Crystal & Case & Functional & Remark & Result \\
\hline
pristine TiN (100) facet & surface Ti atom (bonded to 5 N, and to C of the adsorbate; 0.1 Å below the adsorbate-free surface's top heavy atom) beside intact adsorbed AlEt3, surface coverage 0.86 nm⁻² & r2SCAN ΔSCF on r2SCAN+rVV10 geometries & its lab check passed, but had no case like this; its calibration, in a metal, may not carry over & Fermi-referenced Ti 2p3/2 XPS binding energy calibrated to a single measured peak 454.78 eV \\
Ga-Zn-O in the amorphous phase (Ga:Zn at. ratio 1:1) & O atom (bonded to 2 Ga and 1 Zn; 3.20 Å from the defect) at an O vacancy (charge +2; the missing O was bonded to 2 Ga and 1 Zn; nearest metals Ga at 1.9 Å, Ga at 2.0 Å, Zn at 2.2 Å, Zn at 3.1 Å and Ga at 3.2 Å) & LAK on r2SCAN geometries & such values missed their lab check; a learned potential made the glass & oxygen-17 quadrupolar coupling C_Q 4.86 MHz \\
hydroxylated h-La$_2$O$_3$(0001) with 10.0 OH nm⁻² & reaction OH* + BuSH → SBu* + H2O (BuSH = butanethiol), 1.20 nm² surface unit cell, gas-phase pressure of 10 Pa & transition-state theory on optB88-vdW//r2SCAN+rVV10 & not checked against measurements; an upper limit; the slab has a lower form; the surface has many forms, and lower ones may exist & E$_a$,des of the gaseous product at 250 °C (Arrhenius) 0.74 eV; log10 of the rate coefficient for desorption of the gaseous product in s⁻¹ at 250 °C 9.2 \\
elementary step CCHCHC* + * → CHCHC* + C* on Ru(10$\bar{1}$1) & - & harmonic transition-state theory on optB88-vdW//rev-vdW-DF2 & the same calculation in rev-vdW-DF2 missed its lab check on barriers & log10 of the forward rate constant in s⁻¹ at 200 °C -1.3; log10 of the forward rate constant in s⁻¹ at 300 °C 1.2; log10 of the forward rate constant in s⁻¹ at 400 °C 3.0; common logarithm of the rate constant of the back reaction in s⁻¹ per site, at 300 °C and unit coverages -0.4 \\